DFT results

GGA-PBEsol run on anti-CdI2-type Ta2C(11-20), 4.6 Å thick film finished: surface energy per unit area = 3.71 J m⁻²
r2SCAN meta-GGA run on rhombohedral Nb2CN(10-10) (#166), 3.6 Å thick film (remark: doubtful: it includes the strain energy of another functional's geometry) finished: surface energy per unit area = 2.42 J m⁻²
PET-MAD-S 1.6 (machine-learned potential) run on hcp Ru(10-10) (#194), 4.7 Å thick film finished: surface energy per unit area = 2.97 J m⁻²
GGA-PBEsol run on orthorhombic CoCu(001) (#59), 10.0 Å thick film finished: surface energy per unit area = 2.16 J m⁻²
optB86b-vdW run on rutile SnO2(001) (#136), 8.1 Å thick film (remark: doubtful: it includes the strain energy of another functional's geometry) finished: surface energy per unit area = 2.24 J m⁻²
PET-OMAD-S (machine-learned potential) run on tetragonal SrCaTi2O6(100) (#121), 10.8 Å thick film finished: surface energy per unit area = 0.98 J m⁻²
PET-OMat-S+D3(BJ) (machine-learned potential) run on Li4PH (I41/a), (001) surface, 12.1 Å film finished: surface energy per unit area = 0.95 J m⁻²
GGA-PBEsol run on Hf3Co2Ge3 (Cmcm), (001) surface, 19.7 Å film finished: surface energy per unit area = 1.92 J m⁻²
SevenNet-l3i5 (machine-learned potential) run on W (Im-3m), (111) surface, 6.4 Å film finished: surface energy per unit area = 4.94 J m⁻²; vs lab value: W (Im-3m): mean surface energy 2.9 J/m² (crystal-vapour)
EAM (force field) run on NiAg2Cu3 (C2/m), (100) surface, 8.0 Å film finished: surface energy per unit area = 1.23 J m⁻²
EAM (force field) run on Au (Fm-3m), (001) surface, 22.4 Å film finished: surface energy per unit area = 0.92 J m⁻²; vs lab value: Au (Fm-3m): mean surface energy 1.39 J/m² (at melting point)
WC run on tetragonal Sr2GaSbO6(100) (#87), 11.0 Å thick film (remark: doubtful: it includes the strain energy of another functional's geometry) finished: surface energy per unit area = 1.29 J m⁻²